Calculated properties

Formula; Space group; Method; p-type dopability limit above the valence band edge [eV]; n-type pinning energy below the CBM [eV]
CuHoBaTe3; Cmcm, no. 63; the study of doping limits (r2SCAN, against HSE06's band edges); -0.33; 0.35